{"compound": "Hf2Ta4C3P3", "space_group": "No. 15", "method": "DFT (r2SCAN)", "ω_p [eV]": 3.73, "root-mean-square Fermi velocity [×10⁵ m/s]": 5.68, "product of electrical resistivity ρ and carrier mean free path λ [×10⁻¹⁶ Ω m²]": 20.9, "minimum unscreened plasma frequency [eV]": 3.32, "maximum plasma frequency [eV]": 3.91, "resistivity–mean free path product along the best axis [×10⁻¹⁶ Ω m²]": 18.8}
{"compound": "HfSnS4", "space_group": "No. 12", "method": "r2SCAN+rVV10", "Hf–S nearest-neighbor distance [Å]": 2.54, "Sn–S nearest-neighbor distance [Å]": 2.55}